Relaxed structures from a DFT study of these cases:
- C on O's site with added H near the interface of amorphous Al2O3 on amorphous InGa3Zn2O8
- C on O's site near the interface of amorphous Al2O3 on amorphous InGa3Zn2O8

They can include metastable forms and reference structures, such as a clean host or a free molecule. Learned potentials proposed many of the starting structures, and made any amorphous part.

A periodic cell (Al52CGa30In10O157Zn20, charge +5, net moment 1 μB), relaxed in r2SCAN:
270
Lattice="11 0 0 0 11 0 0 0 25.3497" pbc="T T T"
Ga 8.456 3.815 0.097
In 2.446 3.929 0.237
O 7.804 9.319 0.243
O 0.351 10.101 0.222
Zn 7.441 0.323 0.702
Ga 9.6 9.273 0.746
O 9.116 5.458 0.794
Zn 3.642 1.084 0.883
Ga 5.61 5.087 1.02
Ga 3.204 7.31 1.037
In 0.017 6.338 1.119
O 6.418 6.88 1.099
O 3.687 5.522 1.174
O 5.715 3.139 1.269
O 1.499 7.992 1.326
O 9.005 2.86 1.545
O 0.385 1.158 1.749
Zn 10.947 3.077 1.69
Zn 1.37 10.153 1.875
O 2.974 2.782 1.972
Zn 8.245 6.638 2.022
O 9.005 10.645 2.01
O 9.802 7.948 2.131
O 6.314 0.455 2.266
O 0.6 4.729 2.412
O 4.286 8.106 2.372
O 3.046 10.965 2.494
Ga 5.981 2.188 2.816
O 5.604 5.248 2.967
Ga 10.139 0.635 3.093
Zn 3.743 4.438 3.061
Ga 5.679 7.077 3.112
Zn 8.643 3.757 3.179
In 7.357 10.004 3.346
O 7.37 7.867 3.407
Ga 3.993 9.643 3.378
Ga 2.691 1.78 3.605
O 0.329 10.065 3.594
Ga 10.567 8.36 3.732
O 9.077 5.525 3.869
O 4.528 2.183 3.996
O 7.196 2.838 3.996
Ga 10.989 5.282 4.029
O 0.75 6.996 3.988
O 9.837 2.17 4.065
O 5.505 9.889 4.367
O 1.544 2.833 4.58
O 8.681 10.938 4.703
O 3.241 5.311 4.762
O 3.192 8.79 4.911
Zn 2.354 7.049 5.04
Zn 1.702 10.081 5.009
O 2.882 0.603 5.183
Ga 8.102 1.752 5.171
O 5.672 7.11 5.193
In 7.903 6.759 5.251
O 9.616 8.155 5.301
Ga 4.713 1.238 5.629
Zn 10.77 2.788 5.709
O 0.272 4.839 5.794
Ga 5.102 8.855 5.917
Zn 4.755 5.581 5.968
O 6.55 1.098 6.053
In 2.312 3.967 6.195
In 9.157 9.845 6.421
O 0.56 10.523 6.534
O 9.023 2.522 6.572
Zn 10.641 6.563 6.559
O 6.302 4.538 6.675
O 3.967 2.566 6.798
O 1.323 7.456 6.881
O 6.978 9.084 6.856
O 4.686 10.602 6.855
Zn 2 0.985 6.959
O 8.808 6.311 7.082
O 1.06 2.626 7.382
O 3.289 5.389 7.499
Ga 6.502 10.896 7.525
O 4.46 8.168 7.64
Ga 0.855 9.089 7.624
C 6.499 4.808 7.881
O 8.447 0.066 7.986
Zn 2.783 7.247 8.285
O 10.104 9.006 8.257
In 8.164 2.236 8.413
Ga 4.379 2.089 8.516
Zn 9.191 5.141 8.51
O 5.804 5.772 8.467
Ga 3.942 9.936 8.484
O 7.322 4.207 8.645
O 6.121 1.478 8.713
In 6.338 7.984 8.653
O 3.137 0.702 8.752
O 2.217 9.215 8.825
Ga 0.402 2.689 9.098
Ga 4.106 5.142 9.13
O 9.721 3.435 9.338
O 5.679 9.938 9.332
O 0.142 0.828 9.467
Ga 9.615 10.719 9.493
O 4.099 3.433 9.745
O 10.443 6.261 9.652
Ga 9.571 7.849 9.666
O 7.83 7.314 9.825
Zn 1.776 0.001 10.081
O 3.705 6.64 10.074
O 1.305 3.905 10.18
O 8.293 0.924 10.314
Zn 6.365 0.428 10.455
O 9.771 9.336 10.741
Ga 2.793 3.458 11.166
In 10.504 4.879 11.197
O 2.897 9.983 11.265
O 2.495 1.708 11.71
Zn 7.639 6.797 11.737
In 9.27 1.644 11.912
Ga 4.157 6.613 11.902
O 5.538 1.24 11.965
Zn 3.932 0.33 12.12
O 3.651 4.764 12.15
O 8.541 5.138 12.126
O 10.599 3.068 12.216
O 5.822 7.376 12.249
O 10.703 0.162 12.258
Ga 2.105 9.076 12.629
Ga 9.866 9.392 12.676
O 8.278 8.374 12.84
Ga 1.183 1.058 12.887
O 0.451 8.261 12.929
O 0.417 5.298 13.105
O 3.138 7.631 13.062
Ga 6.359 1.749 13.534
O 6.412 3.611 13.491
O 8.193 1.377 13.634
Ga 6.573 8.594 13.58
Al 7.961 4.493 13.679
O 2.025 10.61 13.719
Zn 4.551 4.259 13.777
Al 10.967 3.743 13.885
O 6.159 10.351 13.948
Al 0.602 6.783 13.978
O 1.016 2.311 14.145
O 9.76 10.068 14.481
O 9.324 3.76 14.599
O 4.597 5.99 14.621
O 7.586 5.806 14.79
Al 3.511 7.351 14.89
Ga 9.196 0.717 15.067
O 1.969 6.444 15.075
O 10.321 7.134 15.121
O 5.495 1.594 15.232
O 6.162 7.884 15.258
O 3.399 9.102 15.252
O 3.367 3.629 15.354
Al 2.121 10.303 15.497
Al 6.166 10.974 15.583
O 0.593 4.042 15.741
Al 5.996 6.078 15.664
Al 10.134 8.849 15.699
Al 1.156 2.238 15.934
Al 2.189 4.875 15.862
Al 8.805 6.534 15.883
O 2.296 0.927 16.105
O 7.831 0.254 16.219
O 10.358 1.744 16.151
O 0.672 9.528 16.222
Al 4.73 2.904 16.261
O 8.605 8.278 16.357
Al 9.705 3.509 16.457
O 5.815 4.333 16.483
Al 6.905 8.442 16.836
O 5.654 9.82 16.788
O 3.955 7.343 16.934
Al 4.087 9.092 16.923
O 9.053 5.139 16.953
O 8.045 2.85 17.08
O 6.904 6.495 17.232
Al 7.334 4.465 17.411
O 2.335 5.169 17.575
O 2.846 10.077 17.596
Al 7.937 1.228 17.72
O 4.279 2.049 17.719
O 1.503 2.514 17.791
Al 2.684 0.98 17.971
Al 1.084 9.513 18.008
Al 2.832 6.767 18.173
O 10.359 3.484 18.31
O 1.411 7.786 18.319
O 6.494 0.666 18.511
Al 1.246 4.193 18.628
O 7.045 8.627 18.592
O 10.365 9.108 18.596
O 0.979 0.21 18.662
O 9.363 0.816 18.675
Al 10.93 1.762 18.66
Al 7.375 6.89 18.993
O 7.557 4.72 19.148
O 9.114 6.758 19.131
Al 9.503 4.961 19.173
Al 10.806 7.425 19.218
Al 5.078 1.59 19.279
O 0.289 5.589 19.296
Al 6.417 10.092 19.511
Al 9.492 10.265 19.596
O 3.41 0.869 19.695
O 3.635 6.666 19.711
O 4.79 9.295 19.703
O 2.276 4.042 20.113
O 5.906 2.906 20.237
O 6.115 6.467 20.157
O 0.6 1.939 20.318
O 7.964 10.123 20.432
Al 1.109 0.18 20.582
Al 6.212 4.708 20.565
O 5.631 0.416 20.741
Al 4.986 7.786 20.687
O 2.182 9.712 20.667
Al 3.878 10.442 20.776
O 9.682 4.622 20.902
Al 3.091 5.46 20.852
O 0.12 7.591 20.932
O 10.507 10.514 20.961
Al 1.551 2.956 21.343
Al 6.513 1.746 21.531
Al 0.163 5.747 21.476
O 4.538 4.746 21.599
Al 1.771 8.134 21.627
O 1.902 6.268 21.812
O 6.257 8.529 21.806
O 8.22 2.141 21.938
O 3.688 8.059 21.952
Al 8.732 3.867 22.118
O 7.198 4.789 22.097
Al 7.653 9.497 22.06
O 2.929 2.392 22.323
O 1.182 0.478 22.4
O 0.712 4.045 22.357
Al 4.283 3.419 22.734
Al 10.742 10.253 22.699
O 3.995 10.801 22.653
O 9.224 9.074 22.797
O 5.705 2.409 22.943
O 7.131 10.994 23.022
O 10.301 6.003 23.052
O 0.976 8.941 23.097
Al 2.66 0.835 23.188
Al 8.459 1.245 23.485
Al 6.729 5.721 23.525
Al 9.501 7.46 23.524
Al 4.325 7.965 23.566
Al 5.439 10.748 23.723
O 9.331 3.697 23.791
O 10.032 0.55 23.924
Al 0.014 4.424 23.905
O 5.31 6.594 23.998
O 7.827 7.047 23.96
O 5.428 9.123 24.409
O 4.162 3.57 24.487
O 2.947 8.046 24.695
Al 5.813 2.606 24.824
O 6.727 4.457 24.838
Al 1.171 8.567 24.817
O 2.232 0.843 24.885
O 7.585 1.903 24.877
O 5.148 0.892 25.045
O 1.115 5.395 24.965
O 10.433 7.872 24.981
Al 6.7 8.001 25.025
O 0.532 2.891 25.053
Al 0.434 1.017 25.195

A periodic cell (Al52CGa30In10O157Zn20, charge +6), relaxed in r2SCAN:
270
Lattice="11 0 0 0 11 0 0 0 25.3497" pbc="T T T"
Ga 8.486 3.815 0.126
In 2.495 3.879 0.156
O 7.817 9.294 0.246
O 0.367 10.096 0.237
Zn 7.419 0.267 0.667
Ga 9.615 9.276 0.749
O 9.197 5.442 0.835
Zn 3.64 1.038 0.864
Ga 3.236 7.286 1.034
In 0.068 6.371 1.119
O 6.405 6.86 1.106
Ga 5.569 5.009 1.19
O 5.69 3.103 1.308
O 3.659 5.483 1.327
O 1.542 8.001 1.331
O 9.054 2.869 1.578
O 0.386 1.152 1.745
Zn 10.991 3.082 1.671
O 2.894 2.686 1.905
Zn 1.365 10.143 1.901
Zn 8.27 6.638 1.992
O 9.012 10.656 2.03
O 9.84 7.95 2.12
O 6.275 0.389 2.222
O 4.312 8.134 2.35
O 0.683 4.74 2.48
O 3.049 10.95 2.529
Ga 5.961 2.107 2.815
Ga 5.779 7.187 3.01
Ga 10.148 0.669 3.096
Zn 2.635 4.415 3.094
O 5.886 5.326 3.072
Zn 8.644 3.722 3.218
O 7.458 7.94 3.356
Ga 4.012 9.633 3.404
In 7.367 10.04 3.353
Ga 2.77 1.714 3.598
O 0.317 10.083 3.616
Ga 10.537 8.391 3.747
O 9.037 5.521 3.874
O 0.729 7.013 3.938
O 4.579 2.022 4.033
O 7.215 2.734 3.972
O 9.931 2.198 4.11
Ga 10.901 5.353 4.051
O 1.814 3.055 4.437
O 5.517 9.87 4.408
O 8.653 10.964 4.744
O 3.247 5.366 4.778
Zn 5.169 5.134 4.889
O 3.157 8.818 4.894
Zn 2.359 7.081 4.973
Zn 1.671 10.082 5.047
O 5.725 7.106 5.096
Ga 8.042 1.718 5.247
In 7.877 6.806 5.246
O 2.775 0.662 5.257
O 9.554 8.183 5.286
Ga 4.671 1.193 5.711
Zn 10.688 2.876 5.773
O 0.273 4.822 5.768
Ga 5.179 8.771 5.942
O 6.513 1.091 6.172
O 6.477 4.407 6.197
In 2.369 4.024 6.261
In 9.026 9.808 6.452
O 8.976 2.486 6.622
O 0.495 10.523 6.564
Zn 10.592 6.449 6.671
O 1.171 7.512 6.722
O 4.003 2.627 6.838
O 6.92 9.04 6.911
O 4.623 10.576 6.883
Zn 1.851 0.971 7.002
O 8.761 6.255 7.047
O 0.983 2.662 7.341
C 6.355 4.707 7.407
O 4.385 8.137 7.596
Ga 0.759 9.078 7.634
Ga 6.424 10.802 7.6
O 5.508 5.626 7.785
O 2.741 5.314 7.907
O 8.363 0.056 8.019
Zn 2.695 7.206 7.961
O 10.013 8.992 8.259
In 8.012 2.233 8.416
O 7.041 4.166 8.361
Ga 3.82 9.903 8.479
Ga 4.307 2.062 8.551
O 3.025 0.688 8.72
Zn 8.79 5.269 8.679
O 6.019 1.4 8.791
O 2.172 9.054 8.773
Ga 0.228 2.77 9.028
Ga 4.139 5.122 9.047
In 5.967 7.777 8.954
O 9.532 3.489 9.342
O 0.029 0.891 9.432
O 5.556 9.862 9.373
Ga 9.527 10.744 9.496
Ga 9.421 7.86 9.649
O 10.298 6.276 9.66
O 4.055 3.432 9.753
O 7.719 7.109 9.759
O 4.426 6.618 10.079
Zn 1.701 0.225 10.157
O 1.177 3.888 10.171
O 8.198 0.925 10.342
Zn 6.271 0.366 10.506
O 9.583 9.345 10.727
Ga 2.711 3.496 11.115
In 10.439 4.866 11.182
O 2.821 10.028 11.172
O 2.405 1.722 11.645
Zn 7.666 6.785 11.805
In 9.235 1.638 11.899
O 5.455 1.171 12.02
Ga 4.306 6.582 11.967
O 3.584 4.787 12.124
O 8.486 5.086 12.116
O 10.704 0.142 12.186
Zn 3.818 0.326 12.198
O 10.563 3.051 12.22
O 5.904 7.464 12.298
Ga 2.11 9.068 12.542
Ga 9.874 9.398 12.665
Ga 1.135 1.065 12.885
O 0.462 8.269 12.881
O 8.336 8.342 12.891
O 3.172 7.647 12.981
O 0.37 5.299 13.074
O 6.375 3.563 13.483
O 8.192 1.386 13.636
Ga 6.337 1.683 13.558
Ga 6.637 8.63 13.637
Zn 4.514 4.225 13.749
Al 7.923 4.451 13.688
O 2.088 10.632 13.655
Al 10.941 3.747 13.879
Al 0.599 6.785 13.936
O 6.246 10.388 14.009
O 1.004 2.315 14.137
O 4.635 6.01 14.512
O 9.791 10.098 14.464
O 9.305 3.752 14.6
O 7.579 5.807 14.762
Al 3.52 7.352 14.829
O 1.987 6.435 15.005
Ga 9.196 0.733 15.074
O 10.336 7.149 15.091
O 3.42 9.102 15.203
O 5.495 1.591 15.268
O 3.372 3.651 15.342
O 6.162 7.891 15.274
Al 2.149 10.311 15.467
Al 5.989 6.085 15.643
O 0.586 4.052 15.716
Al 10.145 8.862 15.682
Al 6.194 10.994 15.654
Al 2.176 4.886 15.845
Al 8.817 6.537 15.841
Al 1.153 2.245 15.931
O 2.304 0.937 16.078
O 10.361 1.758 16.155
O 0.696 9.531 16.186
O 7.864 0.267 16.252
Al 4.733 2.923 16.265
O 8.609 8.281 16.321
Al 9.701 3.523 16.461
O 5.815 4.356 16.466
O 5.666 9.805 16.811
O 9.055 5.157 16.925
O 3.95 7.322 16.88
Al 6.921 8.427 16.852
Al 4.098 9.074 16.879
O 8.043 2.873 17.091
O 6.901 6.499 17.232
Al 7.337 4.498 17.407
O 2.321 5.178 17.556
O 2.865 10.074 17.552
Al 7.956 1.256 17.743
O 4.283 2.072 17.723
O 1.512 2.522 17.775
Al 2.7 0.984 17.957
Al 1.1 9.517 17.98
Al 2.846 6.767 18.157
O 10.37 3.501 18.307
O 1.426 7.79 18.302
O 6.501 0.677 18.501
O 1.002 0.212 18.64
Al 1.261 4.196 18.633
O 7.082 8.628 18.601
O 10.381 9.116 18.573
O 9.381 0.831 18.687
Al 10.946 1.77 18.653
Al 7.4 6.886 19.001
O 7.573 4.742 19.149
O 9.142 6.76 19.122
Al 9.52 4.966 19.192
Al 10.828 7.434 19.215
Al 5.091 1.603 19.282
O 0.313 5.589 19.327
Al 6.436 10.1 19.505
Al 9.507 10.265 19.588
O 3.427 0.865 19.683
O 3.662 6.663 19.688
O 4.818 9.295 19.709
O 2.302 4.038 20.108
O 5.933 2.914 20.242
O 6.146 6.48 20.177
O 0.626 1.944 20.303
O 7.979 10.131 20.434
Al 1.129 0.179 20.564
Al 6.234 4.721 20.584
O 5.651 0.426 20.738
Al 5.015 7.793 20.697
O 2.204 9.713 20.657
Al 3.114 5.464 20.837
Al 3.897 10.443 20.767
O 9.687 4.631 20.919
O 0.14 7.605 20.93
O 10.53 10.507 20.948
Al 1.573 2.954 21.343
Al 6.545 1.747 21.529
Al 0.187 5.753 21.468
O 4.56 4.753 21.591
Al 1.793 8.138 21.622
O 1.925 6.27 21.8
O 6.267 8.542 21.837
O 3.707 8.053 21.948
O 8.249 2.142 21.953
Al 8.746 3.87 22.139
O 7.205 4.782 22.134
Al 7.673 9.502 22.063
O 2.954 2.399 22.334
O 1.195 0.492 22.379
O 0.732 4.042 22.36
O 4.01 10.798 22.641
Al 4.324 3.416 22.714
Al 10.763 10.254 22.686
O 9.244 9.07 22.797
O 5.74 2.405 22.948
O 7.154 10.996 23.032
O 10.344 6.011 23.059
O 1.01 8.959 23.097
Al 2.673 0.827 23.171
Al 8.478 1.243 23.499
Al 9.523 7.458 23.529
Al 6.753 5.692 23.586
Al 4.351 7.975 23.559
Al 5.453 10.754 23.711
O 9.347 3.715 23.813
O 10.053 0.543 23.926
Al 0.033 4.438 23.905
O 5.358 6.628 24.017
O 7.865 7.017 23.998
O 5.433 9.14 24.424
O 4.225 3.611 24.468
O 2.968 8.008 24.69
Al 5.845 2.615 24.835
Al 1.201 8.577 24.813
O 2.238 0.82 24.865
O 7.612 1.894 24.904
O 6.747 4.445 24.919
O 5.156 0.904 25.034
O 0.554 2.885 25.049
O 1.151 5.375 24.993
O 10.468 7.875 24.978
Al 6.691 7.978 25.009
Al 0.445 1.004 25.195

A periodic cell (Al52CGa30In10O157Zn20, charge +6), relaxed in HSE06:
270
Lattice="11 0 0 0 11 0 0 0 25.3497" pbc="T T T"
Ga 8.492 3.83 0.111
In 2.51 3.886 0.141
O 7.832 9.294 0.223
O 0.367 10.092 0.225
Zn 7.408 0.253 0.653
Ga 9.622 9.275 0.736
Zn 3.635 1.036 0.847
O 9.211 5.453 0.809
Ga 3.25 7.294 1.014
In 0.075 6.371 1.082
O 6.417 6.867 1.084
Ga 5.572 5.014 1.185
O 5.701 3.11 1.302
O 3.672 5.493 1.292
O 1.548 7.983 1.302
O 9.07 2.893 1.559
Zn 0.005 3.088 1.639
O 0.38 1.151 1.715
O 2.894 2.691 1.887
Zn 1.362 10.172 1.888
Zn 8.281 6.654 1.958
O 9.017 10.643 2.034
O 9.857 7.948 2.098
O 6.298 0.391 2.225
O 4.319 8.137 2.337
O 0.688 4.756 2.46
O 3.056 10.951 2.524
Ga 5.974 2.106 2.805
Ga 5.797 7.207 2.983
Ga 10.152 0.678 3.071
Zn 2.632 4.419 3.092
O 5.875 5.352 3.059
Zn 8.662 3.702 3.22
O 7.468 7.954 3.331
Ga 4.011 9.628 3.403
In 7.375 10.048 3.36
Ga 2.794 1.721 3.588
O 0.312 10.093 3.601
Ga 10.529 8.406 3.728
O 9.043 5.518 3.857
O 0.708 7.025 3.949
O 4.596 2.01 4.022
O 7.226 2.724 3.963
Ga 10.903 5.361 4.024
O 9.949 2.191 4.099
O 1.85 3.066 4.426
O 5.523 9.849 4.394
O 3.244 5.381 4.78
O 8.633 10.967 4.761
Zn 5.17 5.18 4.889
O 3.135 8.831 4.866
Zn 2.353 7.097 4.954
Zn 1.665 10.105 5.037
O 5.775 7.121 5.096
O 2.779 0.678 5.248
In 7.907 6.803 5.217
Ga 8.024 1.712 5.252
O 9.54 8.213 5.263
Ga 4.662 1.207 5.712
O 0.276 4.819 5.736
Zn 10.667 2.886 5.781
Ga 5.237 8.779 5.949
O 6.497 1.109 6.178
O 6.456 4.429 6.211
In 2.366 4.032 6.252
In 9.014 9.81 6.46
O 8.958 2.488 6.614
Zn 10.616 6.456 6.634
O 0.518 10.528 6.573
O 1.18 7.528 6.728
O 3.986 2.625 6.845
O 6.938 9.092 6.899
O 4.631 10.584 6.874
Zn 1.859 0.987 7
O 8.787 6.261 7.016
O 0.98 2.674 7.342
C 6.353 4.714 7.419
O 4.416 8.143 7.591
Ga 0.763 9.086 7.64
Ga 6.427 10.824 7.599
O 5.507 5.611 7.823
O 2.745 5.321 7.894
Zn 2.712 7.218 7.946
O 8.375 0.072 8.028
O 7.063 4.174 8.348
O 10.017 8.995 8.255
In 8.023 2.241 8.418
Ga 3.829 9.916 8.455
Ga 4.311 2.066 8.554
Zn 8.824 5.258 8.636
O 3.037 0.693 8.724
O 6.028 1.414 8.793
O 2.192 9.066 8.759
Ga 0.238 2.769 9.038
In 5.921 7.792 9.021
Ga 4.121 5.119 9.053
O 9.542 3.485 9.317
O 0.042 0.894 9.447
O 5.544 9.876 9.374
Ga 9.534 10.759 9.506
Ga 9.403 7.875 9.646
O 10.248 6.276 9.693
O 4.032 3.431 9.754
O 7.691 7.172 9.771
O 4.396 6.615 10.091
Zn 1.719 0.219 10.162
O 1.164 3.881 10.2
O 8.216 0.94 10.355
Zn 6.287 0.386 10.508
O 9.6 9.353 10.727
Ga 2.702 3.49 11.132
In 10.414 4.869 11.202
O 2.795 10.021 11.213
O 2.404 1.719 11.676
Zn 7.649 6.795 11.808
In 9.24 1.613 11.932
O 5.464 1.142 12.044
Ga 4.285 6.577 11.982
O 3.591 4.776 12.13
O 8.47 5.1 12.139
O 10.704 0.135 12.216
Zn 3.817 0.316 12.215
O 10.516 3.066 12.233
O 5.879 7.46 12.316
Ga 2.096 9.058 12.581
Ga 9.868 9.387 12.676
Ga 1.146 1.039 12.915
O 0.449 8.258 12.907
O 8.314 8.361 12.883
O 3.149 7.627 13.002
O 0.354 5.292 13.086
O 6.378 3.553 13.498
Ga 6.339 1.676 13.577
O 8.19 1.372 13.654
Al 7.918 4.45 13.703
Ga 6.626 8.625 13.654
O 2.085 10.615 13.693
Zn 4.52 4.227 13.763
Al 10.921 3.741 13.889
Al 0.584 6.771 13.956
O 6.239 10.377 14.037
O 0.972 2.303 14.143
O 4.629 6.007 14.537
O 9.781 10.085 14.48
O 9.294 3.75 14.621
O 7.574 5.795 14.787
Al 3.504 7.335 14.85
O 1.974 6.417 15.019
Ga 9.187 0.717 15.092
O 10.321 7.137 15.108
O 3.417 9.084 15.213
O 5.495 1.583 15.283
O 6.169 7.881 15.292
O 3.375 3.643 15.355
Al 2.151 10.297 15.508
O 0.582 4.039 15.722
Al 5.986 6.079 15.66
Al 10.139 8.847 15.69
Al 6.19 10.987 15.674
Al 1.133 2.237 15.937
Al 2.171 4.868 15.855
Al 8.803 6.529 15.868
O 2.287 0.936 16.087
O 10.347 1.753 16.166
O 0.686 9.515 16.198
O 7.856 0.264 16.27
Al 4.731 2.915 16.278
O 8.609 8.273 16.343
Al 9.694 3.514 16.474
O 5.812 4.348 16.483
O 5.664 9.792 16.825
O 9.055 5.148 16.947
O 3.937 7.312 16.889
Al 6.921 8.416 16.867
Al 4.098 9.059 16.885
O 8.043 2.87 17.113
O 6.905 6.487 17.242
Al 7.335 4.493 17.417
O 2.853 10.069 17.528
O 2.306 5.173 17.562
O 4.279 2.061 17.731
Al 7.955 1.252 17.756
O 1.505 2.517 17.779
Al 2.693 0.984 17.959
Al 1.092 9.508 17.987
Al 2.834 6.758 18.164
O 10.374 3.499 18.315
O 1.423 7.787 18.319
O 6.501 0.668 18.51
O 1.003 0.205 18.642
Al 1.249 4.191 18.637
O 7.069 8.606 18.616
O 10.381 9.111 18.585
O 9.386 0.829 18.689
Al 10.949 1.766 18.654
Al 7.397 6.867 19.013
O 9.14 6.756 19.128
O 7.565 4.747 19.157
Al 9.518 4.966 19.19
Al 10.823 7.432 19.227
Al 5.09 1.589 19.287
O 0.309 5.587 19.336
Al 6.433 10.087 19.513
Al 9.514 10.269 19.588
O 3.426 0.851 19.68
O 3.665 6.653 19.684
O 4.807 9.292 19.696
O 2.3 4.037 20.105
O 5.933 2.902 20.247
O 6.143 6.471 20.191
O 0.636 1.938 20.299
O 7.985 10.136 20.423
Al 1.133 0.175 20.562
Al 6.228 4.71 20.591
O 5.649 0.417 20.738
Al 5.014 7.792 20.684
O 2.202 9.709 20.658
Al 3.114 5.46 20.834
Al 3.894 10.432 20.764
O 9.68 4.631 20.915
O 0.137 7.598 20.937
O 10.533 10.511 20.947
Al 1.577 2.952 21.335
Al 6.551 1.734 21.528
Al 0.189 5.745 21.459
O 4.555 4.739 21.588
Al 1.791 8.134 21.618
O 1.926 6.27 21.789
O 6.266 8.568 21.807
O 8.25 2.149 21.948
O 3.71 8.053 21.937
Al 8.745 3.874 22.135
O 7.2 4.776 22.138
Al 7.678 9.512 22.051
O 2.95 2.396 22.331
O 0.733 4.043 22.342
O 1.195 0.489 22.373
O 4.01 10.798 22.634
Al 4.33 3.399 22.705
Al 10.765 10.252 22.681
O 9.245 9.071 22.783
O 5.74 2.387 22.944
O 7.162 0.01 23.012
O 10.344 6.001 23.051
O 1.012 8.957 23.09
Al 2.672 0.822 23.16
Al 8.486 1.258 23.492
Al 9.534 7.459 23.51
Al 4.364 7.999 23.542
Al 6.756 5.697 23.581
Al 5.461 10.772 23.689
O 9.355 3.703 23.804
O 10.056 0.546 23.915
Al 0.04 4.43 23.889
O 5.375 6.654 24.002
O 7.873 7.021 23.972
O 5.453 9.157 24.399
O 4.229 3.598 24.456
O 2.986 8.032 24.679
Al 5.852 2.612 24.831
Al 1.208 8.579 24.805
O 2.239 0.806 24.851
O 7.615 1.893 24.898
O 6.75 4.452 24.914
O 5.167 0.901 25.031
O 0.575 2.881 25.028
O 1.158 5.359 24.977
O 10.475 7.878 24.958
Al 6.7 7.983 24.981
Al 0.45 1.004 25.172
